Computed values

* BiCuO3 in R3c: r²SCAN+U magnetic moment 0.00 μB per atom
* cubic K2SiF6 in Fm-3m: r²SCAN bulk elastic modulus 25 GPa
* Cs6SnO in C2/m: r²SCAN+rVV10 calculated band gap Eg 0.00 eV
* Li16Zn8Al16Se37S2 in P1: r²SCAN+rVV10 formation enthalpy -1.13 eV/atom
* BaYb4Te5 in R-3m: r²SCAN+rVV10 magnetic moment 0.00 μB per atom
* Ba2Gd5Bi2Te5 in I4/mmm: r²SCAN magnetic moment 0.00 μB per atom
* Ca3CdZnAs2Se2 in R3m: r²SCAN+rVV10 mean atomic volume 23.9 A^3/atom
* WNi5Cu3 in Pmmn: r²SCAN volumetric mass density 10.93 g/cc, ΔE vs. competing phases 22 meV/atom, E_coh per atom 4.78 eV/atom, total density of states (TDOS) at EF 0.65 per eV per atom
* Na4Ge2Se in Fd-3m: r²SCAN mean atomic volume 27.0 A^3/atom
* Mg4Rh7Ge6 in Im-3m: r²SCAN volumetric mass density 7.91 g/cc, ΔE vs. competing phases 15 meV/atom, E_coh per atom 4.60 eV/atom, total density of states (TDOS) at EF 0.42 per eV per atom
* ZrMo3N6 in P63/mcm: GGA-PBEsol magnetic moment 0.00 μB per atom
* Li4Cd2SnGeO8 in Pm: HSEsol calculated band gap Eg 3.67 eV